Formula & Symmetry & Case & Method & Substitution energy E$_{sub}$ [eV] \\
\hline
tetragonal YZrSb & No. 139 & Ga substitutional on Sb, 1 of 10 replaced & r²SCAN & 1.33 \\
RbKPdBr4 & Pmmm & Cl substituting for Br, 1 in 16 & PBEsol & -0.23 \\